Computed values

Calculations on polar orthorhombic (Pca21) ZrO2 with Ce on 6.25% of the cation sites (clamped to the polar phase's (111) plane at -1% biaxial strain, in its own lowest orientation, one quasi-random Zr30Ce2O64 cell) with r2SCAN (remark: not checked against measurements) yield a min(a_pc, b_pc, c_pc) of 5.085 Å, an intermediate-length cell edge in the pseudocubic setting of 5.114 Å and a longest pseudocubic lattice constant of 5.277 Å.
Calculations on the reaction Al* + 3 F* + 2 SiI4(g) → Al vacancy + AlFI2(g) + 2 SiFI3(g) at a top Al atom (originally bonded to 2 O and 2 F) on a-Al2O3 with an areal fluorine density of 7.2×10¹⁴ cm⁻² (1.11 nm² cell) with rev-vdW-DF2//r2SCAN+rVV10 (remark: r2SCAN+rVV10 missed its lab check on which materials etch; one patch of a glass that a learned potential made; the surface is metastable, as it has a lower form) yield a net reaction energy per atom removed of 2.45 eV.
Calculations on the reaction CoOF2(g) + e⁻ → CoF2⁺(g) + O(g) + 2e⁻ with B2GP-PLYP-D3(BJ)//ωB97X-D3(BJ) (remark: not checked against measurements) yield an E_th (thermochemical, 0 K) of 13.75 eV.
With r2SCAN, we obtain for a Ga atom (bonded to 4 O; 2.38 Å from the defect) at interstitial H (charge -1; as a hydroxyl; nearest metals Ga at 2.4 Å, In at 2.4 Å, In at 2.7 Å, Ga at 2.9 Å and In at 2.9 Å) in amorphous In-Ga-Zn oxide (In:Ga:Zn = 5:1:3) (remark: not checked against measurements; a learned potential made the glass; the structure isn't a minimum in HSE06; metals trap two of the electrons, and in HSE06 such forms are almost never as stable as charge +1; includes a lasting rearrangement of the glass; without the cell's charged background, about 0.2 eV higher per unit of positive charge; with the core hole its sign may differ) a Ga 1s BE shift (initial state only) vs. mean Ga BE of the defect-free film of 0.03 eV and an initial-state Ga 1s core-level binding energy shift relative to the same atom in the defect-free structure of -0.13 eV.